Calculated properties

compound & symmetry & system & theory & remark & result & measured \\
\hline
triclinic C$_{15}$H$_{10}$O$_{2}$ & P$\bar{1}$ & under an applied pressure of 1 GPa & r²SCAN+D3(BJ) & - & lowest optical phonon at the zone centre (negative if imaginary) 40.53 cm⁻¹ & - \\
tetragonal MnMoCo$_{6}$Ga$_{4}$ & I4/mmm & - & GGA-PBEsol & - & net magnetic moment 0.62 μB/atom & - \\
hexagonal Li$_{2}$NbVS$_{4}$ & P$\bar{6}$m2 & - & RPA@r²SCAN & doubtful: it includes the strain energy of another functional's geometry & formation energy -1.47 eV/atom & - \\
RbCaH3 & Pm-3m & - & HSE03 & - & mean electron effective mass 0.49 m_e & - \\
4H-ZnS & P63mc & +1% biaxial strain in the (11-20) plane, other dimensions held & r²SCAN & - & median energy of the optical transitions 6.762 eV; energy relative to the unstrained cell 1.982 meV/atom; mean in-plane stress, positive in tension 1.788 GPa & - \\
monoclinic Cu$_{4}$ZrSnO$_{6}$ & Cm & - & r²SCAN & - & density 6.117 g/cm³; mean distance to the nearest neighbour 1.968 Å; lattice constant a 5.811 Å; lattice constant b 9.585 Å; lattice constant c 5.657 Å; β of the conventional cell 105.2 ° & - \\
2H-MoTe2 & P63/mmc & +3% shear strain between [11-20] and [0001] & r²SCAN+rVV10 & - & energy relative to the unstrained cell 1.290 meV/atom; shear stress 0.525 GPa & - \\
rhombohedral CuAg$_{2}$PCl$_{6}$ & R3 & - & r²SCAN+D3(BJ) & - & volume 30.8 Å³/atom & - \\
monoclinic EuMg$_{5}$ & C2/m & - & GGA-PBEsol & doubtful & density of states within about 0.2 eV of the Fermi level 0.727 states/eV per atom & - \\
orthorhombic GdY$_{3}$Cu$_{2}$O$_{8}$ & Amm2 & - & GGA-PBEsol & - & longest distance from O to its first shell of neighbours 2.251 Å & - \\
BTl3Al3Sb7 & R3m & - & r²SCAN & - & volume 31.1 Å³/atom & - \\
tetragonal MnAuLi & I4mm & parallel spin alignment & GGA-PBEsol & - & volume 14.9 Å³/atom & - \\
rhombohedral TaNb$_{2}$CrN$_{4}$ & R3m & - & GGA-PBEsol & - & volume 10.1 Å³/atom & - \\
monoclinic C$_{6}$Cl$_{2}$N$_{2}$S$_{4}$ & P2$_{1}$/c & - & r²SCAN+D3(BJ) & - & formation energy 0.10 eV/atom & - \\
cubic NbMn$_{2}$Ga & Fm$\bar{3}$m & alternating spin-up and spin-down (001) planes & AM05 & - & calculated band gap 0.00 eV & - \\
CaFe2O4-type NaTi$_{2}$O$_{4}$ & - & - & r²SCAN & - & density of states within about 0.4 eV of the Fermi level 0.326 states/eV per atom; spin polarisation near the Fermi level 77.83 %; largest spin moment on one atom 0.472 μB & - \\
tetragonal Pb$_{5}$Bi$_{2}$O$_{2}$ & P4/mmm & - & GGA-PBEsol & - & calculated band gap 0.00 eV & - \\
NbMn2Fe & P4/mmm & on the lattice of NbRu2Fe & WC & - & density of states within about 0.2 eV of the Fermi level 1.412 states/eV per atom; mean Fermi velocity 2.372 10⁵ m/s; spin polarisation near the Fermi level 19.57 %; largest spin moment on one atom 2.248 μB & - \\
Cr2GaC MAX phase & P63/mmc & -3% biaxial strain in the (0001) plane, other dimensions held & optPBE-vdW & - & density of states within about 0.2 eV of the Fermi level 0.744 states/eV per atom; energy relative to the unstrained cell 26.85 meV/atom; mean in-plane stress, positive in tension -13.94 GPa & - \\
monoclinic HfZr$_{3}$Mo$_{2}$Si$_{4}$ & Cm & - & HSE & doubtful: it includes the strain energy of another functional's geometry & formation energy -0.88 eV/atom & - \\
SnGeSTe & Pm & +3% uniaxial strain along [010], other dimensions held & HSE & - & mean electron effective mass 0.25 m_e & - \\
tetragonal SiPb & I$\bar{4}$m2 & - & SCAN & - & formation energy 0.62 eV/atom & - \\
rhombohedral BaCoC$_{2}$O$_{6}$ & R$\bar{3}$m & alternating spin-up and spin-down (0001) planes & r²SCAN & - & net magnetic moment 0.00 μB/atom & - \\
hexagonal FeS & P$\bar{6}$m2 & under an applied pressure of 12 GPa & PBEsol+SOC & not the ground state & density of states within about 0.2 eV of the Fermi level 0.957 states/eV per atom; largest spin moment on one atom 1.776 μB; largest orbital moment on one atom, in size 0.039 μB & FeS (hexagonal) at ambient pressure: ordered moment 4 μB (for Fe, neutron diffraction) \\